Computed values

the reaction HCOOH* → HCOO* + H* on Rh(111) precovered with 3.0 CH2CHCH2 per nm² (1.01 nm² cell) was studied in harmonic transition-state theory on RPBE//rev-vdW-DF2, where its common logarithm of the rate constant of the back reaction in s⁻¹ per site, at 300 °C and unit coverages equals 7.2.